Relaxed structures from a DFT study of Ga on Ti's site next to a vacancy of O in TiO2 (P42/mnm)

They can include metastable forms, forms that only their symmetry keeps from distorting, and reference structures, such as a clean host or a free molecule. Many lattices were held, and may come from another functional. Learned potentials proposed many of the starting structures, and made any amorphous part.

A supercell with the defect (1 Ga, 95 O and 47 Ti atoms, net moment 1 μB), relaxed in HSE06:
143
Lattice="0 9.1924 8.8595 9.1924 0 -8.8595 0 9.1924 -8.8595" pbc="T T T"
O 7.796 7.784 -14.757
Ti 9.15 9.209 -14.753
O 8.288 10.082 -13.289
Ti 4.516 9.118 -11.855
Ti 9.117 13.706 -11.875
Ti 9.18 4.59 -11.751
O 7.775 7.792 -11.803
Ti 9.146 9.125 -11.803
O 5.99 10.587 -11.787
O 7.78 12.377 -11.821
Ti 6.863 11.469 -10.392
O 8.291 5.475 -10.333
Ti 6.8 6.94 -10.317
O 5.431 8.251 -10.302
O 3.659 10.035 -10.305
O 8.3 10.101 -10.334
O 5.505 12.898 -10.335
O 8.321 14.703 -10.335
O 7.775 3.18 -8.856
O 6.003 5.984 -8.854
O 7.762 7.8 -8.859
Ga 4.772 9.368 -8.86
O 6.069 10.666 -8.859
O 3.203 12.358 -8.854
O 7.821 12.418 -8.859
Ti 9.112 13.708 -8.857
Ti 4.631 13.8 -8.859
O 6.006 15.193 -8.856
O 7.799 16.984 -8.86
O 8.301 0.879 -7.379
Ti 6.871 2.34 -7.411
O 5.482 3.705 -7.375
O 3.698 5.536 -7.387
O 8.281 5.473 -7.369
Ti 6.857 6.964 -7.406
O 0.933 8.292 -7.39
O 5.442 8.258 -7.41
O 3.655 10.03 -7.414
O 8.304 10.099 -7.38
Ti 2.329 11.402 -7.401
O 5.501 12.898 -7.381
O 8.318 14.698 -7.382
Ti 6.896 16.073 -7.368
Ti 6.872 11.463 -7.332
Ti 2.133 6.74 -7.177
Ti 9.189 4.587 -5.983
O 5.99 1.397 -5.899
O 3.185 3.202 -5.898
O 7.77 3.176 -5.893
Ti 4.648 4.659 -5.896
O 5.991 6 -5.896
O 3.16 7.758 -5.919
O 7.783 7.792 -5.91
Ti 4.517 9.103 -5.887
O 1.4 10.583 -5.897
O 5.994 10.59 -5.931
O 3.195 12.374 -5.913
O 7.779 12.374 -5.896
Ti 4.529 13.735 -5.918
Ti 9.108 13.711 -5.867
O 6.002 15.198 -5.912
O 1.349 5.95 -5.831
Ti 6.849 2.281 -4.473
O 5.488 8.299 -4.451
O 3.7 10.08 -4.451
Ti 2.31 2.361 -4.425
O 5.49 3.699 -4.43
O 3.705 5.492 -4.417
O 8.277 5.48 -4.423
Ti 6.95 6.919 -4.434
O 0.889 8.298 -4.414
O 8.295 10.085 -4.427
Ti 6.884 11.425 -4.396
Ti 2.256 11.461 -4.42
O 0.879 12.868 -4.426
O 5.484 12.885 -4.427
O 3.701 14.68 -4.441
O 8.263 14.66 -4.433
Ti 6.875 16.035 -4.439
O 5.473 17.48 -4.409
Ti 2.296 6.918 -4.279
O 1.363 5.961 -2.994
O 3.231 7.826 -2.982
O 7.794 7.786 -2.954
O 5.997 10.59 -2.953
O 3.191 12.389 -2.954
O 7.77 12.363 -2.958
Ti 4.626 13.745 -2.969
O 1.356 15.14 -3.033
O 5.99 15.185 -2.954
O 3.196 3.184 -2.947
Ti 4.61 4.638 -2.944
O 6.001 6.003 -2.944
Ti 4.604 9.196 -2.94
O 1.41 10.6 -2.945
O 3.159 16.946 -2.947
Ti 2.142 15.925 -1.683
Ti 2.376 2.244 -1.454
O 0.881 3.698 -1.474
O 3.709 5.477 -1.469
Ti 2.292 6.892 -1.46
Ti 6.941 6.883 -1.489
O 0.877 8.304 -1.469
O 5.495 8.308 -1.475
O 3.711 10.091 -1.475
O 8.3 10.077 -1.477
Ti 2.275 11.518 -1.491
Ti 6.928 11.475 -1.466
O 0.913 12.916 -1.475
O 5.476 12.897 -1.476
O 3.695 14.725 -1.464
O 0.939 17.487 -1.471
O 1.387 1.407 -0.001
Ti 0.008 4.603 -0.012
Ti 0.014 9.244 -0.008
Ti 4.6 9.195 -0.019
O 1.404 10.603 0.003
O 6.006 10.603 0.007
O 3.195 12.396 0.004
Ti 4.557 13.81 -0.016
O 1.547 15.337 0
Ti 0.003 18.351 0.018
O 1.365 5.963 0.059
O 3.228 7.825 0.062
Ti 2.297 6.892 1.373
O 0.874 3.682 1.489
O 3.7 5.48 1.472
O 0.888 8.3 1.473
O 5.507 8.311 1.491
O 3.715 10.106 1.492
Ti 2.308 11.525 1.491
O 0.911 12.917 1.478
O 3.203 7.797 2.942
Ti 0.051 9.202 2.94
Ti 4.606 9.208 2.919
O 1.406 10.595 2.947
O 1.397 5.989 2.958
Ti 2.337 6.894 4.279
O 0.899 8.3 4.423
O 3.693 10.073 4.449
O 0.875 12.864 4.424
Ti 0.066 9.235 5.902
O 1.4 10.59 5.905
